DFT results

* pristine W(110), reaction Hf(OiPr)4 → Hf(OiPr)3* + OiPr* (Hf(OiPr)4 = tetraisopropoxohafnium) at a full inhibitor layer of butanethiol (bound by BuSH → C4H9S* + ½ H2; 6.1 per nm²), 1.48 nm² cell, gas at 10 Pa: transition-state theory on rev-vdW-DF2//r2SCAN+rVV10 (remark: not checked against measurements; a structure isn't fully relaxed; from a constrained structure, not a true saddle; the final products' energy is unknown; with estimated vibrations) log10 of the net rate per site in s⁻¹ at 150 °C, ignoring competing reactions -110.5, log10 of the net rate per site in s⁻¹ at 250 °C, ignoring competing reactions -90.5, log10 of the net rate per site in s⁻¹ at 350 °C, ignoring competing reactions -76.8
* amorphous MoO3 with 4.1 OH per nm² (a model of molybdenum's native oxide), carrying the product of O-H* + Ru(acac)3 → O-Ru(acac)2* + Hacac, reaction Ru(acac)2* + H2 → RuH(acac)* + Hacac, 1.46 nm² cell, gas at 10 Pa: transition-state theory on rev-vdW-DF2//r2SCAN+rVV10 (remark: not checked against measurements; one patch of a glass that a learned potential made; the precursor's own reaction is doubtful) Arrhenius activation energy of the surface reaction starting from the adsorbed state at 250 °C 1.50 eV, log10 of the surface reaction rate constant relative to the adsorbed state, k in s⁻¹, T = 250 °C -4.5, base-10 logarithm of the reverse rate coefficient in s⁻¹ at 250 °C 2.1, Arrhenius-form activation energy for release of the gaseous product from the surface at 250 °C 1.70 eV, log10 k_des (k_des in s⁻¹) for the gaseous product at 250 °C 2.3, log10 of the reaction probability per surface collision at 250 °C -17.2